Calculated properties

[r²SCAN + T-matrix and Boltzmann transport] rhombohedral indium gallium zinc oxide (R3m), silicon-for-gallium substitution, ordered host, 1×10²⁰ defects per cm³ in charge state +1, excluding free-carrier scattering (remark: this method missed its lab check on dopants that give free carriers; the defect's scattering is probably a little low; the real, disordered material conducts heat much less well): mean defect-induced phonon scattering rate at 1.5 THz = 0.41 ns⁻¹
[PBEsol (partly with r²SCAN force constants) + T-matrix and Boltzmann transport] ZB indium(III) phosphide, aluminum at an interstitial site, q = +2, 1 unpaired spin, defect density 1e20 cm⁻³, without phonon-carrier scattering (remark: the same calculation in r2SCAN missed its lab check on dopants that give free carriers; the defect's scattering is probably a little low; leaves out scattering by the defect's spin or reorientation): mean defect-induced phonon scattering rate at 0.5 THz = 0.020 ns⁻¹, mean defect-induced phonon scattering rate at 1 THz = 1.1 ns⁻¹, mean defect-induced phonon scattering rate at 1.5 THz = 39 ns⁻¹, mean defect-induced phonon scattering rate at 2 THz = 83 ns⁻¹, mean defect-induced phonon scattering rate at 3 THz = 96 ns⁻¹
[HSE06 (partly with r²SCAN force constants) + T-matrix and Boltzmann transport] monoclinic ZrO2 (P21/c), As on O's site, threefold O site, charge +5, As relaxed off the site, like an interstitial beside a vacancy, no free-carrier scattering, 1e20 defects/cm³ (remark: the same calculation in r2SCAN missed its lab check on dopants that give free carriers; the defect's scattering is probably a little low; the host's anharmonic force constants fit less well than usual): mean defect-induced phonon scattering rate at 1.5 THz = 18 ns⁻¹, mean defect-induced phonon scattering rate at 2 THz = 190 ns⁻¹, mean defect-induced phonon scattering rate at 3 THz = 180 ns⁻¹, mean defect-induced phonon scattering rate at 4 THz = 230 ns⁻¹, mean defect-induced phonon scattering rate at 6 THz = 280 ns⁻¹, mean defect-induced phonon scattering rate at 8 THz = 280 ns⁻¹
[PBEsol (partly with r²SCAN force constants) + T-matrix and Boltzmann transport] periclase (magnesia), phosphorus at an interstitial site, defects of charge -1 at 1 × 10²⁰ cm⁻³, no scattering by free electrons or holes (remark: the same calculation in r2SCAN missed its lab check on dopants that give free carriers; the defect's scattering is probably a little low): mean defect-induced phonon scattering rate at 2 THz = 15 ns⁻¹, mean defect-induced phonon scattering rate at 3 THz = 120 ns⁻¹, mean defect-induced phonon scattering rate at 4 THz = 430 ns⁻¹, mean defect-induced phonon scattering rate at 6 THz = 390 ns⁻¹, mean defect-induced phonon scattering rate at 8 THz = 230 ns⁻¹, mean defect-induced phonon scattering rate at 12 THz = 320 ns⁻¹
[r²SCAN + T-matrix and Boltzmann transport] 4H-silicon carbide, manganese-for-carbon substitution, polytype 4H, k site, charge state +1, 2 unpaired e⁻, off-site Mn_i-V_C-like configuration, carrier scattering excluded, N_def = 1E20/cm³ (remark: this method missed its lab check on dopants that give free carriers; the defect's scattering is probably a little low; leaves out scattering by the defect's spin or reorientation): mean defect-induced phonon scattering rate at 2 THz = 0.56 ns⁻¹, mean defect-induced phonon scattering rate at 3 THz = 4.0 ns⁻¹, mean defect-induced phonon scattering rate at 4 THz = 30 ns⁻¹, mean defect-induced phonon scattering rate at 6 THz = 250 ns⁻¹, mean defect-induced phonon scattering rate at 8 THz = 190 ns⁻¹, mean defect-induced phonon scattering rate at 12 THz = 150 ns⁻¹
[HSE06 (partly with r²SCAN force constants) + T-matrix and Boltzmann transport] zincblende Ge0.5Si0.5, iridium-for-germanium substitution, ordered host, 1×10²⁰ defects per cm³ in charge state 0, spin 2S = 1 (remark: the same calculation in r2SCAN missed its lab check; leaves out scattering by the defect's spin or reorientation; from a small supercell, whose images affect the defect strongly; the real, disordered material conducts heat much less well): mean defect-induced phonon scattering rate at 0.5 THz = 0.25 ns⁻¹, mean defect-induced phonon scattering rate at 1 THz = 8.7 ns⁻¹, mean defect-induced phonon scattering rate at 1.5 THz = 410 ns⁻¹, mean defect-induced phonon scattering rate at 2 THz = 110 ns⁻¹, mean defect-induced phonon scattering rate at 3 THz = 84 ns⁻¹, mean defect-induced phonon scattering rate at 4 THz = 71 ns⁻¹
[r²SCAN + T-matrix and Boltzmann transport] zinc-blende ZnSe (F-43m), interstitial H, charge +1, no free-carrier scattering, 1e20 defects/cm³ (remark: this method missed its lab check on dopants that give free carriers; the defect's scattering is probably a little low; rough, as an atom is too loosely held to be harmonic): mean defect-induced phonon scattering rate at 0.5 THz = 0.33 ns⁻¹, mean defect-induced phonon scattering rate at 1 THz = 16 ns⁻¹, mean defect-induced phonon scattering rate at 1.5 THz = 78 ns⁻¹, mean defect-induced phonon scattering rate at 2 THz = 49 ns⁻¹, mean defect-induced phonon scattering rate at 3 THz = 40 ns⁻¹
[HSE06 (partly with r²SCAN force constants) + T-matrix and Boltzmann transport] C (Fd-3m), Cr on C's site, charge -1, 1 unpaired electron, no free-carrier scattering, 1e20 defects/cm³ (remark: the same calculation in r2SCAN missed its lab check on dopants that give free carriers; leaves out scattering by the defect's spin or reorientation; rough, as its electronic state depends on the k-points): mean defect-induced phonon scattering rate at 4 THz = 1.2 ns⁻¹, mean defect-induced phonon scattering rate at 6 THz = 25 ns⁻¹, mean defect-induced phonon scattering rate at 8 THz = 550 ns⁻¹, mean defect-induced phonon scattering rate at 12 THz = 67 ns⁻¹, mean defect-induced phonon scattering rate at 16 THz = 130 ns⁻¹, mean defect-induced phonon scattering rate at 24 THz = 110 ns⁻¹